Simulation summary

triclinic Cu2HgGeTeSSe2 (space group #1)
functional: r²SCAN
Hill shear modulus: 24.20 GPa
polycrystalline Young's modulus (Hill): 64.19 GPa
Poisson's ratio νH in the Hill approximation: 0.326
isotropic aggregate VP: 3.857 km/s
transverse acoustic velocity vT in polycrystalline form: 1.960 km/s
θD from elastic constants: 227.8 K

monoclinic Sc3Tl2InTe6 (space group #12)
functional: PET-OMat-S (machine-learned potential)
Hill shear modulus: 21.22 GPa
polycrystalline Young's modulus (Hill): 52.26 GPa
maximum phonon frequency at Γ (simulation cell): 229.1 cm^-1
energy of mixing ΔE_mix (reference states: ScInTe2 and ScTlTe2, both in space group R-3m): 0.976 meV/atom
Poisson's ratio νH in the Hill approximation: 0.231
isotropic aggregate VP: 3.134 km/s

monoclinic Pd10CdIn (space group #12)
functional: PET-OMAD-S (machine-learned potential)
Hill shear modulus: 48.54 GPa
polycrystalline Young's modulus (Hill): 133.2 GPa
maximum phonon frequency at Γ (simulation cell): 216.3 cm^-1
energy of mixing ΔE_mix (reference states: Pd5In and Pd5Cd, both in space group Cmmm): -1.030 meV/atom
Poisson's ratio νH in the Hill approximation: 0.372
isotropic aggregate VP: 4.500 km/s

hexagonal Na2Ba (space group #194)
functional: PET-OMAD-S (machine-learned potential)
Hill shear modulus: 1.59 GPa
polycrystalline Young's modulus (Hill): 4.42 GPa
C11: 9.30 GPa
C12: 6.25 GPa
C13: 4.53 GPa
C33: 10.51 GPa

rhombohedral Rb2MgC2O6 (space group #166)
functional: PBEsol
Hill shear modulus: 25.11 GPa
polycrystalline Young's modulus (Hill): 64.90 GPa
Poisson's ratio νH in the Hill approximation: 0.292
isotropic aggregate VP: 4.838 km/s
transverse acoustic velocity vT in polycrystalline form: 2.622 km/s

cubic Pd7Ga (space group #225)
functional: GFN1-xTB (tight binding)
Hill shear modulus: 18.96 GPa
polycrystalline Young's modulus (Hill): 54.46 GPa
C11: 155.0 GPa
C12: 135.8 GPa
C44: 29.78 GPa
Poisson's ratio νH in the Hill approximation: 0.436

monoclinic Ba4P2IBr (space group #10)
functional: PET-OMat-S (machine-learned potential)
Hill shear modulus: 13.67 GPa
polycrystalline Young's modulus (Hill): 34.52 GPa
Poisson's ratio νH in the Hill approximation: 0.263
isotropic aggregate VP: 3.164 km/s
transverse acoustic velocity vT in polycrystalline form: 1.795 km/s
θD from elastic constants: 173.7 K

monoclinic ordered Cs0.2Rb0.8F (space group #12)
functional: PET-MAD-S 1.6+D3(BJ) (machine-learned potential)
Hill shear modulus: 11.83 GPa
polycrystalline Young's modulus (Hill): 31.45 GPa
Poisson's ratio νH in the Hill approximation: 0.329
isotropic aggregate VP: 3.344 km/s
transverse acoustic velocity vT in polycrystalline form: 1.689 km/s
θD from elastic constants: 198.8 K